1. Hg4SSe2Te (I-42m), neutral Se-on-S antisite, 32-atom cell, from the pure elements: MACE-MPA-0 (machine-learned potential) defect formation energy -0.17 eV
2. monoclinic Br2 Fr5 I3 (C2/m, no. 12): HSE12 calculated E_g^dir 4.779 eV
3. FeCo3Ni8 (P-31m): HSE electronic density of states near the Fermi level (within about 0.4 eV) 0.372 states/eV per atom, spin polarisation near the Fermi level -44.45 %, maximum local spin moment 3.372 Bohr magnetons
4. HfRh6Ge3P (P-6m2), neutral Hf-on-Ge antisite, 33-atom cell, from the pure elements: r2SCAN+D3(BJ)+SOC (remark: doubtful: it includes the strain energy of another functional's geometry) defect formation energy 0.47 eV
5. monoclinic Ga2 Pd6 Sc1 (C2/m, no. 12), (010) face, 6.7 Å thick film: r2SCAN+SOC (remark: doubtful: it includes the strain energy of another functional's geometry) surface energy 1.26 J/m^2
6. monoclinic As4 Te3 (C2/m, no. 12): GGA-PBEsol volume 25.0 Å^3/atom
7. monoclinic Ag5 Pt7 (P2/m, no. 10), (100) face, 11.9 Å thick film: GGA-PBEsol surface energy 1.90 J/m^2
8. monoclinic Cd5 S1 Se2 Te2 (Cm, no. 8): PBEsol+D3 m_h* (harmonic average over directions) 0.148 m_e
9. tetragonal Cd1 Ga2 Ge1 N4 (I-42m, no. 121): MACE-MPA-0+D3(BJ) (machine-learned potential) bulk modulus B_0 167 GPa
10. Cu2SiSe3 (Cmc21): GGA-PBEsol E_form -0.27 eV per atom
11. CsFeI4 (P1): TASK net μ_spin per cell 20 Bohr magnetons, maximum local spin moment 3.853 Bohr magnetons
12. tetragonal Al2 Ga1 Zr1 (P4/mmm, no. 123), Zr_i⁰ center, vs. pure elements, 32 atoms/cell: TM (remark: doubtful: it includes the strain energy of another functional's geometry) defect formation energy 2.05 eV
13. rhombohedral F6 Ni1 Pt1 (R-3, no. 148), Cu_i⁰ center, 32 atoms per supercell: GGA-PBEsol largest atomic shift in the host crystal 0.147 angstrom
14. hexagonal Au1 C2 Si1 Ta4 (P-6m2, no. 187): HSE electronic density of states near the Fermi level (within about 0.2 eV) 0.310 states/eV per atom
15. tetragonal Fe4 Ni3 Pd2 Pt1 (P4mm, no. 99): GGA-PBEsol volume 12.2 Å^3/atom
16. monoclinic Al5 Ga1 Mn4 (C2/m, no. 12): r²SCAN cell length a 13.57 angstrom, b lattice parameter 4.028 angstrom, unit-cell edge length c 6.222 angstrom, mass density 4.661 g/cm^3, mean nearest-neighbour distance 2.563 angstrom, conventional unit cell angle β 117.3 deg
17. MgZr3C2 (P63/mmc), neutral Mg vacancy, 36-atom cell: optPBE-vdW electronic density of states near the Fermi level (within about 0.4 eV) 0.555 states/eV per atom
18. tetragonal As4 Ge1 Hg2 Sn1 (I-4, no. 82), Al_Hg center (site 1 of 2), 1 in every 8 substituted: HSE calculated ε(lowest unoccupied) − ε(highest occupied) 0.000 eV
19. Ni9ZnGa2 (P4/mmm), Ag substituting for Ni (site 3 of 4), 1 in 36: r2SCAN+rVV10 electronic density of states near the Fermi level (within about 0.4 eV) 0.730 states/eV per atom, spin polarisation near the Fermi level -52.80 %, net μ_spin per cell 12.8 Bohr magnetons, maximum local spin moment 0.538 Bohr magnetons
20. orthorhombic Cl2 F2 Pd1 Rb2 (Pmm2, no. 25), V_Cl⁰ center, vs. pure elements, 28 atoms/cell: r²SCAN defect formation energy 2.54 eV
21. tetragonal Co1 Ta2 (I4/mcm, no. 140), (100) face, 9.1 Å thick film: HSE electronic density of states near the Fermi level (within about 0.2 eV) 0.714 states/eV per atom
22. Pb2HfRuO6 (I4/m), neutral Pb vacancy, 30-atom cell: r²SCAN average outward displacement of the defect's nearest neighbors 0.050 angstrom, largest atomic shift in the host crystal 0.168 angstrom
23. orthorhombic Nb6 Ta1 Ti1 (Amm2, no. 38), V_Ta⁰ center, 32 atoms per supercell: GGA-PBEsol electronic density of states near the Fermi level (within about 0.4 eV) 1.320 states/eV per atom
24. monoclinic Ge1 O5 Sc2 (C2/c, no. 15): HSE calculated largest eigenvalue gap in the neighborhood of the Fermi level 6.208 eV, calculated ε(lowest unoccupied) − ε(highest occupied) 6.208 eV